According to HSE06 hybrid DFT, YNiCuSi₂ in I-4m2 has a calculated band gap of 0.00 eV.